Computed values

Crystal & Case & Functional & Remark & ¹⁷O quadrupolar coupling constant C_Q [MHz] \\
\hline
amorphous In-Zn oxide (In:Zn = 1:2) & O atom (bonded to 2 In and 1 Zn; 2.79 Å from the defect) at an O vacancy (charge 0; the missing O was bonded to 2 In and 1 Zn; nearest metals In at 1.6 Å, Zn at 1.6 Å, In at 2.1 Å, Zn at 2.9 Å and Zn at 3.2 Å) & HSE06 on r2SCAN geometries & such values missed their lab check; a learned potential made the glass & 4.53 \\
amorphous In-Zn oxide (In:Zn = 1:1) & O atom (bonded to 1 In and 3 Zn at 1.93 to 2.11 Å) (the lower in coupling of 2 such), defect-free, quenched sample 5 & HSE06 on r2SCAN geometries & such values missed their lab check; a learned potential made the glass & -1.71 \\